DFT results

At the r2SCAN level, MoSi2-type Au2Al (biaxial ε∥ = -1%, (001) plane) shows a density of states within about 0.2 eV of the Fermi level of 0.218 states/eV per atom, a mean Fermi velocity of 12.38 10⁵ m/s, an energy relative to the unstrained cell of 1.635 meV/atom and a mean in-plane stress, positive in tension of -1.549 GPa.

According to MS1, ZrIr2Ga (I4/mmm) has a density of states within about 0.2 eV of the Fermi level of 0.248 states/eV per atom and a mean Fermi velocity of 8.294 10⁵ m/s.